First-principles data

r2SCAN gives ZrHf₃CN₃ (space group Pm-3m) a net magnetization of 0.0 μB per atom.